Simulation summary

Within LAK on r2SCAN geometries, InGaZnO4 (space group R3m) doped with 1.4×10²¹ cm⁻³ W on 11.1% of the Ga sites (crystal with separate Ga and Zn layers, neutral dopants in a periodic supercell, undoped r2SCAN lattice parameters, Cs site symmetry, without SOC) (remark: not checked against measurements; another form is close in energy, and other methods may prefer it) is found to have a W character at the bottom of the conduction band of 1.3 % and a spin splitting at the bottom of the conduction band (E_minority − E_majority) of 0.035 eV.

monoclinic β-Ga2O3 (C2/m) with 2.5% of the Ga atoms replaced by W (9.5×10²⁰ cm⁻³) (periodic supercell, dopant charge state q = 0, site next to 6 O, undoped r2SCAN cell parameters, SOC not included) was studied in LAK on r2SCAN geometries (remark: not checked against measurements; dopant states pin the Fermi level, so the carrier count is an estimate), where its W character at the bottom of the conduction band equals 10 % and its spin splitting at the bottom of the conduction band (E_minority − E_majority) equals 0.029 eV.

InGaZnO4 (space group R3m) doped with 3.1×10²¹ cm⁻³ W on 25% of the In sites (Ga and Zn ordered into separate layers, periodic impurities in the neutral charge state, lattice vectors from r2SCAN before doping, SOC off) was studied in TASK on r2SCAN geometries (remark: not checked against measurements; dopant states pin the Fermi level, so the carrier count is an estimate), where its W character at the bottom of the conduction band equals 18 % and its spin splitting at the bottom of the conduction band (E_minority − E_majority) equals -0.025 eV.